Calculations on an Al atom (bonded to 5 O at 1.75 to 1.98 Å; 2.5 Å from the defect's centre; 2.0 Å into the amorphous Al2O3 from the interface) at an O vacancy with added 2 H (charge +2; 1.0 Å into the amorphous Al2O3 from the interface) in a stack of (001)Si/Al2O3 structure with HSE06 ΔSCF (remark: atoms' shifts narrowly missed their lab check; one small model of the interface; includes a wider rearrangement of the stack; the passivant doesn't stay bonded at the defect; the frozen core made Al's shifts 12% off in test molecules) yield an Al 2p core-level shift (CLS) referenced to the same atom in the defect-free cell of 0.36 eV. Calculations on an Al atom (bonded to 4 O at 1.69 to 1.97 Å; 2.8 Å from the defect's centre; 3.4 Å into the amorphous Al2O3 from the interface) at an O vacancy (charge +2; 0.8 Å into the amorphous Al2O3 from the interface) in a stack of Al2O3/In0.5Ga0.5As(001) with the substrate ending in a cation plane with HSE06 ΔSCF (remark: atoms' shifts narrowly missed their lab check; one small model of the interface; the alloy is an ordered stand-in; atoms move off their sites; the frozen core made Al's shifts 12% off in test molecules) yield an Al 2p core-level shift (CLS) referenced to the same atom in the defect-free cell of 1.02 eV. With LAK ΔSCF on r2SCAN geometries, we obtain for an Al atom (bonded to 1 O at 1.90 Å and 7 Ti at 2.61 to 3.11 Å; 3.2 Å from the defect's centre; in the electrode's outer plane) at Al on Hf's site (2.9 Å into the amorphous HfO2 from the electrode's outer plane) in a stack of amorphous HfO2 capacitor with Ti3AlC(001) electrodes (remark: atoms' shifts narrowly missed their lab check; one small model of the interface; includes a wider rearrangement of the stack; the stack's own moments are left out; the frozen core made Al's shifts 12% off in test molecules) an Al 2p core-level shift (CLS) referenced to the same atom in the defect-free cell of 0.89 eV. With LAK ΔSCF on r2SCAN geometries, we obtain for an Al atom (bonded to 5 O at 1.90 to 1.97 Å and 1 F at 1.91 Å; bonded to the added F; 4.0 Å into the amorphous Al2O3 from the electrode's outer plane) at F on O's site (2.1 Å into the amorphous Al2O3 from the electrode's outer plane) in a stack of amorphous Al2O3 capacitor with TaN(001) electrodes and 4.8 excess O atoms per nm² (remark: atoms' shifts narrowly missed their lab check; one small model of the interface; the stack has a lower, rebuilt form; the frozen core made Al's shifts 12% off in test molecules) an Al 2p core-level shift (CLS) referenced to the same atom in the defect-free cell of 0.52 eV. Calculations on the Al_Si–Cl_C center in 4H-silicon carbide (4H polytype, charge -2, on the C site with 4 Si at 1.88 to 1.90 Å and the Si site with 4 C at 1.88 to 1.89 Å, atom: Al with 3 C at 1.92 to 1.93 Å and 1 Cl at 2.23 Å, part of the defect) with r2SCAN ΔSCF (remark: such values missed their lab check, which had only other elements) yield an Al 2p XPS chemical shift vs. Al on the Si site (q = -1) of 0.70 eV, an initial-state component of the Al 2p XPS chemical shift, referenced to aluminum substituting for silicon in the -1 charge state of 0.69 eV and a final-state component of the Al 2p CLS (vs. Al_Si with q = -1) of 0.01 eV. With r2SCAN ΔSCF, we obtain for the C_As–Va_As center in B3 aluminum arsenide (charge 0, atom: Al with 1 C at 1.95 Å and 2 As at 2.46 Å, 1.9 Å from the defect) (remark: such values missed their lab check, which had only other elements; one k-point can split like atoms by about 0.3 eV) a ΔEB(Al 2p) relative to the perfect crystal of 0.48 eV, an initial-state contribution to the Al 2p core-level shift relative to the perfect crystal of 0.40 eV and a screening contribution to the Al 2p binding-energy shift with respect to the pristine crystal of 0.08 eV. Calculations on an Al atom (bonded to 4 O at 1.72 to 2.08 Å; 1.8 Å from the defect's centre; 1.6 Å into the amorphous Al2O3 from the interface) at an O vacancy (charge 0; 2.0 Å into the amorphous Al2O3 from the interface) in a stack of ZrO2 on Al2O3 (both amorphous) with r2SCAN ΔSCF on HSE06 geometries (remark: atoms' shifts narrowly missed their lab check; one small model of the interface; the frozen core made Al's shifts 12% off in test molecules) yield an Al 2p binding energy shift relative to the average inside the defect-free amorphous Al2O3 of -1.22 eV. Calculations on the Al_Mg–Li_Mg center in cubic magnesium oxide (Fm-3m) (charge 0, atom: Al with 6 O at 1.93 to 2.02 Å, part of the defect) with r2SCAN ΔSCF (remark: such values missed their lab check, which had only other elements) yield an Al 2p XPS chemical shift vs. Al on the Mg site (q = +1) of -0.43 eV, an initial-state component of the Al 2p XPS chemical shift, referenced to aluminum substituting for magnesium in the +1 charge state of -0.43 eV and a final-state component of the Al 2p CLS (vs. Al_Mg with q = +1) of 0.00 eV. With r2SCAN ΔSCF, we obtain for the Al_La–Va_O center in hexagonal lanthana (P-3m1) (charge +2, on the O site with 6 La at 2.73 Å and the O site with 4 La at 2.37 to 2.45 Å, atom: Al with 4 O at 1.80 to 1.82 Å, part of the defect) (remark: such values missed their lab check, which had only other elements) an Al 2p XPS chemical shift vs. Al on the La site (q = 0) of 0.09 eV, an initial-state component of the Al 2p XPS chemical shift, referenced to aluminum substituting for lanthanum in the 0 charge state of 0.08 eV and a final-state component of the Al 2p CLS (vs. Al_La with q = 0) of 0.01 eV. With PBEsol ΔSCF on HSE06 geometries, we obtain for an Al atom (bonded to 1 H at 1.60 Å and 3 O at 1.72 to 1.80 Å; bonded to the added H; 4.3 Å into the amorphous Al2O3 from the interface at the Ga face (0001) of Al0.25Ga0.75N) at interstitial H (charge -1; 3.4 Å into the amorphous Al2O3 from the interface at the Ga face (0001) of Al0.25Ga0.75N) in a stack of Al2O3 on Al0.25Ga0.75N(0001) (remark: atoms' shifts narrowly missed their lab check; one small model of the interface; the glass has partly ordered; the frozen core made Al's shifts 12% off in test molecules; includes this model's interface dipole) an Al 2p core-level shift relative to the mean binding energy inside defect-free Al0.25Ga0.75N of 0.92 eV, an Al 2p initial-state shift with respect to the average binding energy in the interior of the Al0.25Ga0.75N without the defect of 0.34 eV and a core-hole relaxation part of the Al 2p chemical shift with respect to the mean line inside the defect-free Al0.25Ga0.75N of 0.58 eV. With HSE06 ΔSCF, we obtain for an Al atom (bonded to 4 O at 1.79 to 1.96 Å and 1 S at 2.29 Å; bonded to the added S; 2.2 Å into the amorphous Al2O3 from the interface) at an O vacancy with added S (charge 0; 0.1 Å into the amorphous Al2O3 from the interface) in a stack of amorphous Al2O3 on amorphous InGaZn4O7 (remark: atoms' shifts narrowly missed their lab check; one small model of the interface; includes a wider rearrangement of the stack; the frozen core made Al's shifts 12% off in test molecules) an Al 2p binding energy shift relative to the average inside the defect-free amorphous Al2O3 of -0.34 eV. With r2SCAN ΔSCF on HSE06 geometries, we obtain for an Al atom (bonded to 4 N at 1.85 to 1.95 Å; 4.3 Å from the defect's centre; 1.3 Å into the Al0.25Ga0.75N from the interface at the N face (000-1) of Al0.25Ga0.75N) at interstitial H (charge +1; 5.1 Å into the Al0.25Ga0.75N from the interface at the N face (000-1) of Al0.25Ga0.75N) in a stack of Si3N4/Al0.25Ga0.75N stack with interfaces on the polar Al0.25Ga0.75N faces (remark: atoms' shifts narrowly missed their lab check; one small model of the interface; the frozen core made Al's shifts 12% off in test molecules) an Al 2p core-level shift (CLS) referenced to the same atom in the defect-free cell of 0.85 eV.